compound; symmetry; system; functional; remark; surface energy [J/m²]
Al4RuMo(100) surface; Cmmm; film 4.5 angstroms in thickness; vdW-DF-C09; doubtful: it includes the strain energy of another functional's geometry; 2.06
BaY4In5; P4/mmm; (110) surface, 10.7 Å film; SOGGA; doubtful: it includes the strain energy of another functional's geometry; 0.93
AuPtW(100) surface; P4/nmm; film 9.7 angstroms in thickness; DFT-PBEsol; -; 2.39
WTi5Ge2Si2(100) surface; Cmmm; film 3.5 angstroms in thickness; HSEsol; doubtful: it includes the strain energy of another functional's geometry; 2.12
Ni2CoMo3Si3(010) surface; Imm2; film 8.1 angstroms in thickness; MS-B86bl; doubtful: it includes the strain energy of another functional's geometry; 1.87
Nb3C2(0001) surface; R-3c; film 7.5 angstroms in thickness; DFT-HSE06; doubtful: it includes the strain energy of another functional's geometry; 3.60
Sc2Hf2Zr; R-3m; (10-11) surface, 8.2 Å film; optB88-vdW; doubtful: it includes the strain energy of another functional's geometry; 1.64
LaRuIn; P-62m; (10-10) surface, 6.4 Å film; HISS; doubtful: it includes the strain energy of another functional's geometry; 0.89